| Compound | Symmetry | System | Theory | Remark | log10 of the vacancy concentration per host atom required to trap 50% of the N at 100 °C | log10 of the vacancy concentration per host atom required to trap 50% of the N at 400 °C | log10 of the vacancy concentration per host atom required to trap 50% of the N at 800 °C |
|---|---|---|---|---|---|---|---|
| tetragonal Al3Ti | #139 | bound N–vacancy pair, with the vacancy on the Al site,, the lowest of the inequivalent Al sites | PBEsol on rescaled r2SCAN geometries | not checked against measurements | -13.6 | -7.9 | -5.3 |
| cubic Pt | #225 | vacancy-trapped nitrogen | r2SCAN+rVV10 on rescaled r2SCAN geometries | not checked against measurements; run without spin, though r2SCAN would give the crystal moments; a site further from the vacancy may bind it more | -2.6 | -2.0 | -1.6 |
| cubic Pd | #225 | vacancy-trapped nitrogen | DFT (r2SCAN) | not checked against measurements; run without spin, though r2SCAN would give the crystal moments | -5.1 | -3.0 | -2.0 |
| Pd2Si | P-62m | N trapped at a vacancy of Si, the lowest of the inequivalent Si sites | DFT (r2SCAN) | not checked against measurements; the whole cell distorts, so it may depend much on the cell's size | -8.9 | -5.1 | -3.4 |
| tetragonal Al2Cu | #140 | bound N–vacancy pair, with the vacancy on the Al site, | r2SCAN+rVV10 on rescaled r2SCAN geometries | not checked against measurements | -4.1 | -2.6 | -1.9 |
| cubic AlNi | #221 | bound N–vacancy pair, with the vacancy on the Ni site, | r2SCAN+rVV10 on rescaled r2SCAN geometries | not checked against measurements | -14.9 | -8.4 | -5.4 |
| cubic Ni3Si | #221 | bound N–vacancy pair, with the vacancy on the Si site, | DFT (r2SCAN) | not checked against measurements | -17.1 | -10.2 | -7.0 |
| orthorhombic TiSi2 | #70 | bound N–vacancy pair, with the vacancy on the Si site, | RPBE on rescaled r2SCAN geometries | not checked against measurements | -16.0 | -9.2 | -6.0 |
| cubic Al2Pt | #225 | bound N–vacancy pair, with the vacancy on the Pt site, | DFT (r2SCAN) | not checked against measurements; a lower, broken-up form of the interstitial isn't counted | -37.5 | -21.1 | -13.4 |
| cubic TaC | #225 | bound N–vacancy pair, with the vacancy on the Ta site, | PBEsol on rescaled r2SCAN geometries | not checked against measurements | -49.3 | -27.9 | -18.0 |
| cubic Ir | #225 | vacancy-trapped nitrogen | RPBE on rescaled r2SCAN geometries | not checked against measurements | -11.4 | -6.8 | -4.6 |
| orthorhombic IrSi | #62 | bound N–vacancy pair, with the vacancy on the Ir site, | PBEsol on rescaled r2SCAN geometries | not checked against measurements | -24.5 | -13.7 | -8.8 |
| OsAl | Pm-3m | N trapped at a vacancy of Al | RPBE on rescaled r2SCAN geometries | not checked against measurements; the lone vacancy reconstructs, with one Os atom moved from its own site to a site of Al | -11.1 | -6.3 | -4.0 |